DFT results

According to r2SCAN+U, MgCoTi(PO4)3 (R3c) has a shear modulus G of 60 GPa and a Young's modulus of 156 GPa.
At the r2SCAN+rVV10 level, SrZnAsF (P4/nmm) shows a shear modulus G of 37 GPa and a Young's modulus of 92 GPa.
According to LDA, Bi4SeS2 (R-3m) has a shear modulus G of 21 GPa and a Young's modulus of 56 GPa.
At the r2SCAN+rVV10 level, ZnBeO2 (I-42d) shows a shear modulus G of 88 GPa and a Young's modulus of 228 GPa.
According to r2SCAN, Dy2Co5B4 (Fmmm) has a shear modulus G of 108 GPa and a Young's modulus of 274 GPa.
According to r2SCAN+U, perovskite DyVO3 has a shear modulus G of 95 GPa and a Young's modulus of 246 GPa.
According to r2SCAN+U, CoFe3(PO4)4 (Pm) has a shear modulus G of 53 GPa and a Young's modulus of 124 GPa.
According to r2SCAN+U, MnInSiO5 (Pnnm) has a shear modulus G of 46 GPa and a Young's modulus of 120 GPa.